Computed values

Ag1 In1 Sn2 Te4 [P2/m, no. 10], ε<sub>biax</sub> = -1.5% in the (100) plane
functional: rMS-RPBEl
calculated band gap: 0.00 eV

Ca1 Co1 F5 [C2/m, no. 12], ε<sub>biax</sub> = -2% in the (001) plane
functional: HSE06 hybrid DFT
calculated band gap: 4.44 eV

Co3 Rh1 Ru1 [R3m, no. 160]
functional: DFT (PBEsol)
calculated band gap: 0.00 eV

Ba2GeO4 [Ama2]
functional: DD-RSH-CAM
calculated band gap: 6.81 eV

SrCd2Br6 [C2/m]
functional: DFT (PBEsol)
calculated band gap: 2.44 eV

InAlS3 [Pm-3m]
functional: DFT-LDA
calculated band gap: 0.00 eV

Ag1 Au2 Cu2 In2 [C2/m, no. 12]
functional: HSE06 hybrid DFT
calculated band gap: 0.00 eV

tetragonal TiRh, ε<sub>biax</sub> = -2% in the (001) plane
functional: GW (G0W0 from PBEsol)
calculated band gap: 0.00 eV
expt.: unstrained TiRh (phase not stated): band gap 0 eV (a metal, no gap)

Mg1 S6 Sn5 [C2/m, no. 12]
functional: DFT (PBEsol)
remark: doubtful: the gap is so narrow that the bands may be crossed or inverted
calculated band gap: 0.03 eV

Pb7SnSe8 [Fm-3m], on the lattice of Pb7SnS8
functional: DFT (PBEsol)
calculated band gap: 0.00 eV

Br [C2/m], at 6 GPa
functional: HSE06+D3(BJ)
calculated band gap: 0.56 eV

Pb4ZnSeTe4 [R3m]
functional: HSE06 hybrid DFT
calculated band gap: 0.56 eV

Ca5 Ga4 Pb1 [P4/mmm, no. 123]
functional: r2SCAN meta-GGA
calculated band gap: 0.00 eV

4H-Ge [P63/mmc]
functional: PBEsol0
calculated band gap: 1.06 eV

Ag3 La1 O4 [Pm-3n, no. 223]
functional: HSE12s
calculated band gap: 0.00 eV

Mg5 Pd4 Pt1 [P4/mmm, no. 123], shear strain of +2.25% between the [100] and [001] directions
functional: N12-SX
calculated band gap: 0.00 eV

Cd1 Ga2 La2 Zn1 [P-3m1, no. 164]
functional: DFT (PBEsol)
calculated band gap: 0.00 eV

Co1 Cu2 Ti4 [R-3m, no. 166], using the CoCu<sub>2</sub>Al<sub>4</sub> cell parameters
functional: PBEsol+DMFT
calculated band gap: 0.00 eV

Ni1 Pt1 Rh1 [P3m1, no. 156]
functional: r2SCAN meta-GGA
calculated band gap: 0.00 eV

Ca5Ga4Sn [P4/mmm]
functional: HSE06 hybrid DFT
calculated band gap: 0.00 eV

AlBNAs [P3m1], on the lattice of AlBNP
functional: HSE06 hybrid DFT
calculated band gap: 0.00 eV

ordered AuCd<sub>0.5</sub>Zn<sub>0.5</sub> [I4/mmm, no. 139]
functional: vdW-DF3-opt2
calculated band gap: 0.00 eV

Al5 Co2 Ru3 [R-3m, no. 166]
functional: BEEF-vdW
calculated band gap: 0.00 eV

Y3NiZn2Al3 [P-62m], +2% uniaxial strain along [0001], other dimensions held
functional: vdW-DF2
calculated band gap: 0.00 eV

As3 B5 P1 Sb1 [R3m, no. 160], ε<sub>biax</sub> = +1% in the (0001) plane
functional: HSE06 hybrid DFT
calculated band gap: 1.18 eV

BiSbO<sub>4</sub> (bismuth antimonate) [I4<sub>1</sub>/amd, no. 141], using the BiVO<sub>4</sub> cell parameters
functional: LAK
calculated band gap: 3.06 eV

N1 O2 Y1 Zr1 [I2<sub>1</sub>2<sub>1</sub>2<sub>1</sub>, no. 24]
functional: DSH
calculated band gap: 3.93 eV

Ag1 Ir2 Li1 O6 [R3, no. 146], uniaxial strain ε = +2% along [11-20]
functional: BEEF-vdW
calculated band gap: 0.00 eV

Ag3 La4 Pd1 [Pmm2, no. 25], (001) in-plane biaxial strain of +1.5%, no out-of-plane cell relaxation
functional: r²SCAN+SOC
calculated band gap: 0.00 eV

ordered Sn<sub>1.5</sub>Ge<sub>1.5</sub>Cl<sub>8</sub> [P1, no. 1]
functional: TASK
calculated band gap: 2.47 eV

Ag1 Mg4 Pt2 [R-3m, no. 166], ε<sub>biax</sub> = -2.4% in the (0001) plane
functional: LDA (VWN)
calculated band gap: 0.00 eV

Pb2SnCdTe4 [R3m], R3m order with 10% unlike pairs
functional: HSE06 hybrid DFT
calculated band gap: 0.34 eV